With r²SCAN+rVV10, we obtain for rhombohedral Sb3 Te6 Y1 [R3m, #160] a net moment of 0.00 μB per atom.